- CuIrMg3PdY3 (P-6): r2SCAN meta-GGA resistivity–mean free path product along the worst axis 30.8 ×10⁻¹⁶ Ω m²